Relaxed structures from a DFT study of CH3N(CH3)CHCH adsorbed on Al-terminated NiAl(100)

They can include metastable forms and reference structures, such as a clean host or a free molecule. Learned potentials proposed many of the starting structures, and made any amorphous part.

A slab (Al48C4H8NNi36), relaxed in rev-vdW-DF2 with the first 48 atoms held:
97
Lattice="10.3862 0 0 -3.9947 9.5872 0 0 0 25" pbc="T T F"
Al 1.997 0.4 6
Al 5.992 1.198 6
Al -0.399 1.997 6
Al 3.595 2.796 6
Al 7.59 3.595 6
Al 1.198 4.394 6
Al 5.193 5.193 6
Al -1.198 5.992 6
Al 2.796 6.791 6
Al 6.791 7.59 6
Al 0.399 8.389 6
Al 4.394 9.188 6
Ni 0 0 7.44
Ni 3.995 0.799 7.44
Ni 7.989 1.598 7.44
Ni 1.598 2.397 7.44
Ni 5.593 3.196 7.44
Ni -0.799 3.995 7.44
Ni 3.196 4.794 7.44
Ni 7.19 5.593 7.44
Ni 0.799 6.392 7.44
Ni 4.794 7.19 7.44
Ni -1.598 7.989 7.44
Ni 2.397 8.788 7.44
Al 1.997 0.4 8.881
Al 5.992 1.198 8.881
Al -0.399 1.997 8.881
Al 3.595 2.796 8.881
Al 7.59 3.595 8.881
Al 1.198 4.394 8.881
Al 5.193 5.193 8.881
Al -1.198 5.992 8.881
Al 2.796 6.791 8.881
Al 6.791 7.59 8.881
Al 0.399 8.389 8.881
Al 4.394 9.188 8.881
Ni 0 0 10.321
Ni 3.995 0.799 10.321
Ni 7.989 1.598 10.321
Ni 1.598 2.397 10.321
Ni 5.593 3.196 10.321
Ni -0.799 3.995 10.321
Ni 3.196 4.794 10.321
Ni 7.19 5.593 10.321
Ni 0.799 6.392 10.321
Ni 4.794 7.19 10.321
Ni -1.598 7.989 10.321
Ni 2.397 8.788 10.321
Al 1.992 0.403 11.771
Al 5.959 1.187 11.771
Al -0.402 2.038 11.785
Al 3.577 2.756 11.777
Al 7.597 3.637 11.769
Al 1.199 4.366 11.8
Al 5.212 5.216 11.764
Al -1.178 5.954 11.77
Al 2.803 6.785 11.778
Al 6.792 7.598 11.764
Al 0.439 8.385 11.757
Al 4.363 9.199 11.766
Ni -1.53 7.954 13.054
Ni 10.343 0.024 13.17
Ni 7.928 1.667 13.158
Ni 5.584 3.214 13.175
Ni 3.252 4.74 13.184
Ni 3.936 0.708 13.344
Ni 7.233 5.677 13.299
Ni 0.79 6.376 13.309
Ni 4.827 7.248 13.262
Ni 2.385 8.785 13.31
Ni 1.585 2.283 13.366
Ni -0.811 4.043 13.383
Al 5.981 1.244 14.597
Al -0.478 1.97 14.628
Al 3.619 2.767 14.617
Al 7.538 3.625 14.62
Al 1.261 4.354 14.601
Al 5.21 5.193 14.603
Al 2.86 6.736 14.555
Al 4.366 9.272 14.619
Al 1.925 0.224 14.682
Al -1.222 6.09 14.741
Al 6.745 7.639 14.669
Al 0.437 8.352 14.683
C -2.463 8.392 16.107
C -1.379 7.367 16.429
N 0.005 8.025 16.667
H 0.887 6.103 16.831
H -2.97 8.796 17.003
H 3.269 0.399 17.076
H -1.616 6.819 17.363
C 0.879 7.059 17.369
H 1.907 7.447 17.429
C -0.066 9.235 17.525
H 4.938 0.075 17.624
H 0.491 6.891 18.389
H -0.454 8.961 18.52

A slab (Al48C4H8NNi36), relaxed in rev-vdW-DF2 with the first 48 atoms held:
97
Lattice="10.3862 0 0 -3.9947 9.5872 0 0 0 25" pbc="T T F"
Al 1.997 0.4 6
Al 5.992 1.198 6
Al -0.399 1.997 6
Al 3.595 2.796 6
Al 7.59 3.595 6
Al 1.198 4.394 6
Al 5.193 5.193 6
Al -1.198 5.992 6
Al 2.796 6.791 6
Al 6.791 7.59 6
Al 0.399 8.389 6
Al 4.394 9.188 6
Ni 0 0 7.44
Ni 3.995 0.799 7.44
Ni 7.989 1.598 7.44
Ni 1.598 2.397 7.44
Ni 5.593 3.196 7.44
Ni -0.799 3.995 7.44
Ni 3.196 4.794 7.44
Ni 7.19 5.593 7.44
Ni 0.799 6.392 7.44
Ni 4.794 7.19 7.44
Ni -1.598 7.989 7.44
Ni 2.397 8.788 7.44
Al 1.997 0.4 8.881
Al 5.992 1.198 8.881
Al -0.399 1.997 8.881
Al 3.595 2.796 8.881
Al 7.59 3.595 8.881
Al 1.198 4.394 8.881
Al 5.193 5.193 8.881
Al -1.198 5.992 8.881
Al 2.796 6.791 8.881
Al 6.791 7.59 8.881
Al 0.399 8.389 8.881
Al 4.394 9.188 8.881
Ni 0 0 10.321
Ni 3.995 0.799 10.321
Ni 7.989 1.598 10.321
Ni 1.598 2.397 10.321
Ni 5.593 3.196 10.321
Ni -0.799 3.995 10.321
Ni 3.196 4.794 10.321
Ni 7.19 5.593 10.321
Ni 0.799 6.392 10.321
Ni 4.794 7.19 10.321
Ni -1.598 7.989 10.321
Ni 2.397 8.788 10.321
Al 6.806 7.58 11.727
Al 4.384 9.194 11.735
Al 2.005 0.423 11.768
Al 5.982 1.206 11.774
Al -0.384 2.018 11.772
Al 3.589 2.801 11.791
Al 7.596 3.595 11.788
Al 1.187 4.402 11.803
Al 5.175 5.177 11.767
Al -1.176 5.977 11.792
Al 2.783 6.769 11.772
Al 0.402 8.383 11.788
Ni 4.832 7.22 13.15
Ni 6.379 9.541 13.15
Ni 8.009 1.581 13.202
Ni 7.169 5.607 13.189
Ni -1.619 8.004 13.19
Ni 2.421 8.778 13.202
Ni 3.983 0.835 13.306
Ni 1.62 2.446 13.327
Ni 5.556 3.193 13.307
Ni 3.16 4.755 13.327
Ni -0.77 3.994 13.388
Ni 0.81 6.367 13.386
Al 1.949 0.375 14.588
Al 6.045 1.164 14.6
Al -0.397 1.906 14.564
Al 7.56 3.594 14.615
Al 5.198 5.248 14.587
Al -1.267 6.038 14.625
Al 2.881 6.824 14.563
Al 6.785 7.594 14.616
Al 0.391 8.418 14.615
Al 4.413 9.175 14.619
Al 3.608 2.788 14.747
Al 1.208 4.39 14.784
C 3.431 2.912 16.722
N 1.349 4.3 16.928
H 0.046 2.633 17.163
H -0.768 4.233 17.187
H 2.378 6.15 17.161
H 0.588 6.277 17.184
H 4.189 2.409 17.341
C 2.503 3.534 17.451
C 0.123 3.674 17.509
C 1.448 5.674 17.508
H 2.498 3.543 18.551
H 0.192 3.683 18.61
H 1.467 5.607 18.609
